Simulation summary

## isolated Cr adatom at the A step of stepped Al(111) (square microfacet)
RPBE results
ΔE(terrace → step foot): -0.882 eV

## lone Hf adatom at a step of Cu(100) whose edge runs along a close-packed row
r²SCAN+rVV10 results
remark: the adatom is metastable, as it's lower once it enters or rearranges the surface
ΔE(terrace → step foot): -0.905 eV